Calculated properties

Crystal & Space group & Case & Theory & Remark & Result \\
\hline
tetragonal Pb$_{2}$SnTiO$_{6}$ & P4mm & - & PET-OMat-S (machine-learned potential) & - & volume 13.8 Å³/atom \\
Ge2ZrTiO6 & P4/mmm & - & DFT-PBE & doubtful & hole mass (harmonic mean over directions) 1.648 m_e \\
ordered In0.5Ga0.5AlO3 & R3 & +2.4% biaxial strain in (0001), no Poisson relaxation & DFT-PBE & - & mean electron mass 0.26 m_e \\
monoclinic SnGeSi$_{6}$ & Cm & -0.8% biaxial strain parallel to (010) & PET-MAD-S 1.6 (machine-learned potential) & - & volume 21.9 Å³/atom \\